AgAuBr3Cl [Cc] was studied in HSE06, where its computed smallest valence-to-conduction band separation at the same k-point equals 1.66 eV.
V2Fe7Al3 [I4/mmm] was studied in PBE, where its ΔEf equals -0.33 eV per atom.
Cs2NaWBr6 [Fm-3m] was studied in r2SCAN+rVV10, where its net spin moment equals 0.00 μB per atom.
Within r2SCAN+rVV10, BiMnVO5 [P-1] is found to have a net spin moment of 0.00 μB per atom.
Within r2SCAN, RbKLaTaO5 [P4/nmm] is found to have a computed bandgap of 4.25 eV.
CsBi [P41] was studied in PBE, where its atomic volume equals 61.6 A^3/atom.
Within r2SCAN, LiGdMg4Cu2 [Immm] is found to have a ρ of 4.04 g/cm³, a formation energy ΔEcp relative to the most competing phases of 46 meV/atom, an E_coh of 2.60 eV per atom and a total DOS at the Fermi energy of 0.53 per eV per atom.
Within r2SCAN+rVV10, Na3Al2Sn2Bi [Cmc21] is found to have a net spin moment of 0.00 μB per atom.
Mg2NbNiB4 [R-3m] was studied in r2SCAN, where its shear modulus equals 118 GPa and its Young's modulus equals 281 GPa.
Within HSE06 with spin-orbit coupling, WICl3 [Immm] is found to have a computed bandgap of 1.00 eV.
CrTi2O6 [C2/c] was studied in PBE, where its atomic volume equals 11.3 A^3/atom.
Within r2SCAN+D4, S2O7I3Cl3 [P1] is found to have an atomic volume of 22.8 A^3/atom.
Cs5S2Cl [P21/c] was studied in r2SCAN+rVV10, where its atomic volume equals 39.5 A^3/atom.
Within PBE, U2Rh3Si [R-3m] is found to have a ρ of 13.32 g/cm³, a formation energy ΔEcp relative to the most competing phases of -82 meV/atom, an E_coh of 6.45 eV per atom and a total DOS at the Fermi energy of 1.29 per eV per atom.
YAu2Ga3 [P6/mmm] was studied in r2SCAN, where its ρ equals 10.23 g/cm³, its formation energy ΔEcp relative to the most competing phases equals 121 meV/atom, its E_coh equals 3.71 eV per atom and its total DOS at the Fermi energy equals 0.28 per eV per atom.
Within r2SCANh, Sr2LuSbO6 [I4/m] is found to have an atomic volume of 13.7 A^3/atom.
BaPd2Cu3 [P6/mmm] was studied in r2SCAN, where its net spin moment equals 0.00 μB per atom.
Within r2SCAN+rVV10, K3Zn8Sb6As2 [I4/mmm] is found to have a ρ of 5.35 g/cm³, an E_coh of 2.32 eV per atom and a total DOS at the Fermi energy of 0.312 per eV per atom.
Pd5Sn3 [C2/c] was studied in PBE, where its atomic volume equals 18.2 A^3/atom.
Within r2SCAN, GdCoB4 [Pbam] is found to have a computed bandgap of 0.00 eV.
PdWO4 [C2/c] was studied in r2SCAN, where its net spin moment equals 0.00 μB per atom.
Ti2TaAlC2 [P63/mmc] was studied in r2SCAN, where its ρ equals 6.98 g/cm³, its formation energy ΔEcp relative to the most competing phases equals -15 meV/atom and its total DOS at the Fermi energy equals 0.38 per eV per atom.
Within r2SCAN, LaYAu2Si2 [P-6m2] is found to have a net spin moment of 0.00 μB per atom.
AgAuTe2Se2 [P2/c] was studied in r2SCAN, where its ρ equals 7.44 g/cm³, its formation energy ΔEcp relative to the most competing phases equals 10 meV/atom, its E_coh equals 2.74 eV per atom and its total DOS at the Fermi energy equals 0.04 per eV per atom.
Li4CuNi3O8 [C2/m] was studied in r2SCAN+U, where its ΔEf equals -1.44 eV per atom.
Within PBE, Li2Mn3S4 [I-42m] is found to have an atomic volume of 19.6 A^3/atom.
Within r2SCAN, MnCr2S4 (manganese thiochromite) [C2/m] is found to have a ρ of 3.91 g/cm³, a formation energy ΔEcp relative to the most competing phases of 30 meV/atom and an E_coh of 4.22 eV per atom.
KRe3O2N4 [Amm2] was studied in r2SCAN+rVV10, where its shear modulus equals 54 GPa and its Young's modulus equals 139 GPa.
V3Si4O10F2 [C2/m] was studied in r2SCAN+rVV10, where its computed smallest valence-to-conduction band separation at the same k-point equals 2.25 eV.
Within r2SCAN+U, KCuMnF7 [Imma] is found to have a spin polarisation of the current along its most favourable direction of 0.0 %, a largest altermagnetic splitting between spin-up and spin-down bands of 0.00 eV and a mean altermagnetic band splitting of 0.000 eV.
Within G0W0 from r2SCAN, K2HfCl6 (potassium hexachlorohafnate) [P21/c] is found to have a computed smallest vertical QP gap minus fundamental QP gap (G₀W₀ without e–h interaction) of 0.00 eV.
Cs2MnF6 (cesium hexafluoromanganate(IV)) [Fm-3m] was studied in r2SCAN+U+rVV10, where its atomic volume equals 19.1 A^3/atom.